DFT results

Gd2O2Se in P-3m1, No. 164, for T = 300 K by r2SCAN meta-GGA -> a-axis lattice thermal conductivity of a single 100 nm grain 9.4 W/m-K, intragranular κ_lat along the b axis (grain size 100 nm) 9.4 W/m-K, κ_L ∥ c (within one 100 nm grain) 5.6 W/m-K
cesium lutetium sulfide (CsLuS2) in P63/mmc, No. 194, for T = 600 K by r2SCAN+rVV10 -> a-axis lattice thermal conductivity of a single 100 nm grain 1.9 W/m-K, intragranular κ_lat along the b axis (grain size 100 nm) 1.9 W/m-K, κ_L ∥ c (within one 100 nm grain) 1.0 W/m-K
Hg3VS2F6 in C2/m, at 300 K by r2SCAN+U+rVV10 -> a-axis lattice thermal conductivity of a single 100 nm grain 0.80 W/m-K, intragranular κ_lat along the b axis (grain size 100 nm) 1.1 W/m-K, κ_L ∥ c (within one 100 nm grain) 0.70 W/m-K
SrCaMgAs2 in Cmc21, at 300 K by r2SCAN+rVV10 -> a-axis lattice thermal conductivity of a single 100 nm grain 2.6 W/m-K, intragranular κ_lat along the b axis (grain size 100 nm) 1.6 W/m-K, κ_L ∥ c (within one 100 nm grain) 2.0 W/m-K
YH2Br in P-3m1, No. 164, for T = 600 K by r2SCAN+rVV10 -> a-axis lattice thermal conductivity of a single 100 nm grain 4.6 W/m-K, intragranular κ_lat along the b axis (grain size 100 nm) 4.6 W/m-K, κ_L ∥ c (within one 100 nm grain) 0.54 W/m-K
aluminum chromium vanadium oxide (AlCr2VO6) in R3, No. 146, for T = 300 K by r2SCAN+U -> a-axis lattice thermal conductivity of a single 100 nm grain 14 W/m-K, intragranular κ_lat along the b axis (grain size 100 nm) 14 W/m-K, κ_L ∥ c (within one 100 nm grain) 15 W/m-K
CeZnSbO in P4/nmm, No. 129, for T = 300 K by r2SCAN meta-GGA -> a-axis lattice thermal conductivity of a single 100 nm grain 2.5 W/m-K, intragranular κ_lat along the b axis (grain size 100 nm) 2.5 W/m-K, κ_L ∥ c (within one 100 nm grain) 0.70 W/m-K
SbO2F in Cc, No. 9, for T = 300 K by r2SCAN meta-GGA -> a-axis lattice thermal conductivity of a single 100 nm grain 8.9 W/m-K, intragranular κ_lat along the b axis (grain size 100 nm) 6.4 W/m-K, κ_L ∥ c (within one 100 nm grain) 7.5 W/m-K
barium chromium niobium oxide (Ba2CrNbO6) in P63/mmc, No. 194, for T = 300 K by r2SCAN+U -> a-axis lattice thermal conductivity of a single 100 nm grain 3.4 W/m-K, intragranular κ_lat along the b axis (grain size 100 nm) 3.4 W/m-K, κ_L ∥ c (within one 100 nm grain) 3.0 W/m-K
LaCrSbO6 in Cc, at 600 K by r2SCAN+U -> a-axis lattice thermal conductivity of a single 100 nm grain 2.4 W/m-K, intragranular κ_lat along the b axis (grain size 100 nm) 2.3 W/m-K, κ_L ∥ c (within one 100 nm grain) 1.8 W/m-K
barium calcium zinc antimonide (BaCaZnSb2) in Cmc21, No. 36, for T = 300 K by r2SCAN+rVV10 -> a-axis lattice thermal conductivity of a single 100 nm grain 1.9 W/m-K, intragranular κ_lat along the b axis (grain size 100 nm) 1.3 W/m-K, κ_L ∥ c (within one 100 nm grain) 1.2 W/m-K
lanthanum aluminum selenide (LaAlSe2) in Pm, No. 6, for T = 300 K by r2SCAN meta-GGA -> a-axis lattice thermal conductivity of a single 100 nm grain 3.7 W/m-K, intragranular κ_lat along the b axis (grain size 100 nm) 5.0 W/m-K, κ_L ∥ c (within one 100 nm grain) 3.9 W/m-K
Mg4GeSi in P4/mmm, at 600 K by r2SCAN meta-GGA -> a-axis lattice thermal conductivity of a single 100 nm grain 3.2 W/m-K, intragranular κ_lat along the b axis (grain size 100 nm) 3.2 W/m-K, κ_L ∥ c (within one 100 nm grain) 2.9 W/m-K
Sr2TeF2 in I4/mmm, No. 139, for T = 300 K by r2SCAN meta-GGA -> a-axis lattice thermal conductivity of a single 100 nm grain 3.5 W/m-K, intragranular κ_lat along the b axis (grain size 100 nm) 3.5 W/m-K, κ_L ∥ c (within one 100 nm grain) 1.9 W/m-K
A-phase VO2 in P4/ncc, No. 130, for T = 300 K by r2SCAN+U -> a-axis lattice thermal conductivity of a single 100 nm grain 4.3 W/m-K, intragranular κ_lat along the b axis (grain size 100 nm) 4.3 W/m-K, κ_L ∥ c (within one 100 nm grain) 6.5 W/m-K
FeIn(AsO4)2 in I-4m2, at 600 K by r2SCAN+U -> a-axis lattice thermal conductivity of a single 100 nm grain 1.9 W/m-K, intragranular κ_lat along the b axis (grain size 100 nm) 1.9 W/m-K, κ_L ∥ c (within one 100 nm grain) 2.0 W/m-K
SrGeSeO6 in P312, No. 149, for T = 300 K by r2SCAN meta-GGA -> a-axis lattice thermal conductivity of a single 100 nm grain 9.2 W/m-K, intragranular κ_lat along the b axis (grain size 100 nm) 9.2 W/m-K, κ_L ∥ c (within one 100 nm grain) 4.0 W/m-K
CaTaAsO6 in P-31c, No. 163, for T = 600 K by r2SCAN meta-GGA -> a-axis lattice thermal conductivity of a single 100 nm grain 2.9 W/m-K, intragranular κ_lat along the b axis (grain size 100 nm) 2.9 W/m-K, κ_L ∥ c (within one 100 nm grain) 1.4 W/m-K
calcium copper oxide (CaCu3O4) in Cmmm, No. 65, for T = 300 K by r2SCAN meta-GGA -> a-axis lattice thermal conductivity of a single 100 nm grain 6.3 W/m-K, intragranular κ_lat along the b axis (grain size 100 nm) 5.2 W/m-K, κ_L ∥ c (within one 100 nm grain) 3.0 W/m-K
chromium niobium oxide (CrNbO4) in I41md, No. 109, for T = 600 K by r2SCAN+U -> a-axis lattice thermal conductivity of a single 100 nm grain 3.5 W/m-K, intragranular κ_lat along the b axis (grain size 100 nm) 3.5 W/m-K, κ_L ∥ c (within one 100 nm grain) 4.4 W/m-K
4H-SnSe2, for T = 300 K by r2SCAN+rVV10 -> a-axis lattice thermal conductivity of a single 100 nm grain 6.6 W/m-K, intragranular κ_lat along the b axis (grain size 100 nm) 6.6 W/m-K, κ_L ∥ c (within one 100 nm grain) 0.64 W/m-K
calcium tin telluride (CaSn2Te3) in Immm, No. 71, for T = 300 K by r2SCAN+rVV10 -> a-axis lattice thermal conductivity of a single 100 nm grain 1.2 W/m-K, intragranular κ_lat along the b axis (grain size 100 nm) 2.0 W/m-K, κ_L ∥ c (within one 100 nm grain) 0.96 W/m-K
V3O2F5 in Immm, No. 71, for T = 300 K by r2SCAN+U -> a-axis lattice thermal conductivity of a single 100 nm grain 7.5 W/m-K, intragranular κ_lat along the b axis (grain size 100 nm) 6.3 W/m-K, κ_L ∥ c (within one 100 nm grain) 2.5 W/m-K
Sr2Mn3Sb2O2 in I4/mmm, No. 139, for T = 600 K by r2SCAN meta-GGA (remark: metallic, and in good metals electrons carry most of the heat; the lattice part leaves out scattering by electrons, so may be too high) -> a-axis lattice thermal conductivity of a single 100 nm grain 1.6 W/m-K, intragranular κ_lat along the b axis (grain size 100 nm) 1.6 W/m-K, κ_L ∥ c (within one 100 nm grain) 0.72 W/m-K
NaFe(SeO4)2 in C2/m, at 300 K by r2SCAN+U -> a-axis lattice thermal conductivity of a single 100 nm grain 1.5 W/m-K, intragranular κ_lat along the b axis (grain size 100 nm) 2.6 W/m-K, κ_L ∥ c (within one 100 nm grain) 1.1 W/m-K
NiGeF6 in P-31c, No. 163, for T = 600 K by r2SCAN+U -> a-axis lattice thermal conductivity of a single 100 nm grain 3.1 W/m-K, intragranular κ_lat along the b axis (grain size 100 nm) 3.1 W/m-K, κ_L ∥ c (within one 100 nm grain) 4.2 W/m-K
strontium bismuth aluminum oxide (Sr3BiAlO6) in P21/c, No. 14, for T = 600 K by r2SCAN meta-GGA -> a-axis lattice thermal conductivity of a single 100 nm grain 2.0 W/m-K, intragranular κ_lat along the b axis (grain size 100 nm) 1.1 W/m-K, κ_L ∥ c (within one 100 nm grain) 2.0 W/m-K
sodium chromium oxide (NaCr3O8) in C2/m, No. 12, for T = 300 K by r2SCAN+U -> a-axis lattice thermal conductivity of a single 100 nm grain 1.7 W/m-K, intragranular κ_lat along the b axis (grain size 100 nm) 3.7 W/m-K, κ_L ∥ c (within one 100 nm grain) 1.2 W/m-K
calcium antimonide (Ca2Sb) in I4/mmm, No. 139, for T = 300 K by r2SCAN+rVV10 -> a-axis lattice thermal conductivity of a single 100 nm grain 3.3 W/m-K, intragranular κ_lat along the b axis (grain size 100 nm) 3.3 W/m-K, κ_L ∥ c (within one 100 nm grain) 1.9 W/m-K
ZnFe(CO3)2 in P-1, at 300 K by r2SCAN+U -> a-axis lattice thermal conductivity of a single 100 nm grain 4.6 W/m-K, intragranular κ_lat along the b axis (grain size 100 nm) 4.7 W/m-K, κ_L ∥ c (within one 100 nm grain) 4.0 W/m-K
MnPtGeO6 in P-31c, No. 163, for T = 600 K by r2SCAN+U -> a-axis lattice thermal conductivity of a single 100 nm grain 5.5 W/m-K, intragranular κ_lat along the b axis (grain size 100 nm) 5.5 W/m-K, κ_L ∥ c (within one 100 nm grain) 4.6 W/m-K
stannite Cu2MnSnS4 in I-42m, No. 121, for T = 300 K by r2SCAN meta-GGA -> a-axis lattice thermal conductivity of a single 100 nm grain 3.2 W/m-K, intragranular κ_lat along the b axis (grain size 100 nm) 3.2 W/m-K, κ_L ∥ c (within one 100 nm grain) 2.8 W/m-K